SCAN+rVV10 run on Cd₃HgZn₂Te₆ (P3m1), As incorporated on the Te sublattice (site 6 of 6), 4.17% As-doped (remark: doubtful: the moment doesn't fit the electron count, so bands are partly filled on this k-mesh) finished: net spin magnetization integrated over the cell = 0.557 μB, largest on-site spin moment = 0.063 μB
hybrid DFT (HSE06) run on In₂Ga₄AsSb₅ (P3m1), Sn incorporated on the Sb sublattice (site 3 of 5), 1 in every 15 substituted (remark: doubtful: a missing or small moment may come from starting with too little spin, or none) finished: net spin magnetization integrated over the cell = 0.000 μB, largest on-site spin moment = 0.000 μB